gaseous 1,4-C6H4(NH2)2, name: 1,4-diaminobenzene by G0W0@ωB97X-D3(BJ)//ωB97X-D3(BJ) (remark: not checked against measurements) -> binding energy of the occupied level numbered 16 from the HOMO, degenerate sets counted once 22.5 eV, binding energy of the occupied level numbered 17 from the HOMO, degenerate sets counted once 23.3 eV, binding energy of the occupied level numbered 18 from the HOMO, degenerate sets counted once 25.5 eV, binding energy of the occupied level numbered 19 from the HOMO, degenerate sets counted once 28.2 eV